Computed values

[GGA-PBE] Ru₅Nb₂Ta₂Ti (P4/mmm, No. 123), under an applied pressure of 7.5 GPa: near-Fermi-level density of states (DOS, window half-width ≈ 0.2 eV) = 0.906 states/eV per atom
[LDA] Bi2Te (P4/nmm): near-Fermi-level density of states (DOS, window half-width ≈ 0.2 eV) = 0.627 states/eV per atom
[GGA-PBE] NiCoLa₂ (R3m, No. 160), under an applied pressure of 2 GPa: near-Fermi-level density of states (DOS, window half-width ≈ 0.2 eV) = 1.217 states/eV per atom
[MS2] SnCr₃P (P4̄2₁m, No. 113) (remark: doubtful): near-Fermi-level density of states (DOS, window half-width ≈ 0.2 eV) = 0.461 states/eV per atom, spin polarization near the Fermi level = 59.49 %, maximum local spin moment = 2.791 μ_B